Calculated properties

Within DFT (PBEsol), the Mg$_{2}$Si$_{3}$O$_{8}$(110) surface in C2/m, monoclinic (14.2 Å slab) is found to have an electron affinity of 2.87 eV.
A Cl$_{\mathrm{B}}$ center in AlB2-type YB$_{2}$ (1 of 16 replaced) was studied in r2SCAN meta-GGA, where its lattice constant a equals 3.349 Å, its lattice constant c equals 3.912 Å, its mean distance from the doped site to its 3 nearest neighbours equals 2.584 Å and its change in volume per atom equals 4.338 %.
Ga$_{3}$BP$_{4}$ in P$\bar{4}$m2, tetragonal was studied in RS-DDH, where its computed widest gap near the Fermi level equals 1.333 eV and its computed gap between filled and empty levels equals 1.333 eV.
Within WC, the (100) tetragonal Tl2HgSnTe4 surface in I-42m (4.2 Å film) is found to have an electron affinity of 4.47 eV.
the Sc$_{4}$In$_{2}$O(001) surface in I4/mmm, tetragonal (22.6 Å slab) was studied in DFT (PBEsol), where its density of states within about 0.2 eV of the Fermi level equals 0.511 states/eV per atom.
A (0001) surface slab of Ir$_{4}$Co (film thickness ~11 Å, {111}-oriented with respect to the parent cubic axes, Rh in place of the outermost Ir) was studied in DFT (PBEsol), where its mean distance to the nearest neighbour equals 2.599 Å, its height between the outermost atoms equals 8.406 Å and its distance from a replaced site to the nearest atom of the rest of the film equals 2.671 Å.
Within DFT (PBEsol), the CoCuSn$_{6}$(10$\bar{1}$0) surface in R$\bar{3}$, rhombohedral (3.5 Å slab) is found to have a computed band gap of 0.00 eV.
A neutral V$_{\mathrm{Pd}}$ center (site 1 of 2) in Pd$_{2}$Ni$_{12}$Ge$_{7}$ in P$\bar{6}$, hexagonal (42 atoms per supercell, pure elements as reference) was studied in HSE06 hybrid DFT (remark: doubtful: it includes the strain energy of another functional's geometry), where its formation energy equals 1.62 eV.
A sheet of Zr2TiS4Se2 in Cm (1 layer) was studied in optB88-vdW (remark: doubtful), where its electron effective mass equals 0.56 m_e.
The (110) surface of Mg2V2O7 in C2/m (10.1 Å film) was studied in r2SCAN meta-GGA, where its electron affinity equals 4.60 eV.
Within r2SCAN meta-GGA, YbAu$_{2}$ in I4/mmm, tetragonal (remark: doubtful) is found to have a density of states within about 0.2 eV of the Fermi level of 4.045 states/eV per atom and a mean Fermi velocity of 0.663 10⁵ m/s.
A (110) surface slab of Co$_{5}$Pt$_{4}$ (film thickness ~11 Å, {100}-oriented with respect to the parent cubic axes, Ni in place of the outermost Co) was studied in DFT (PBEsol), where its density of states within about 0.2 eV of the Fermi level equals 1.139 states/eV per atom, its spin polarisation near the Fermi level equals -56.55 % and its largest spin moment on one atom equals 1.920 μB.
Within Stillinger-Weber (force field), Cd$_{3}$Hg$_{4}$STe$_{6}$ in Cm, monoclinic is found to have a bulk modulus of 45 GPa.
Within r2SCAN+rVV10, a C$_{\mathrm{Se}}$ center (site 1 of 2) in epsilon-GaSe (1 of 16 replaced) (remark: doubtful) is found to have a substitution energy of 4.17 eV.
Within DFT (PBEsol), a neutral vanadium-on-Mo antisite defect (site 1 of 3) in TaVMo$_{6}$ in P4/mmm, tetragonal (32 atoms per supercell, pure elements as reference) is found to have a formation energy of -0.11 eV.
Within rVV10, a neutral Vac$_{\mathrm{S}}$ center (site 4 of 4) in VMo$_{2}$TaS$_{8}$ in P$\bar{6}$m2, hexagonal (simulation box of 36 atoms) is found to have a density of states within about 0.4 eV of the Fermi level of 0.356 states/eV per atom, a spin polarisation near the Fermi level of 6.61 %, a net spin moment of the cell of 1.476 μB and a largest spin moment on one atom of 0.421 μB.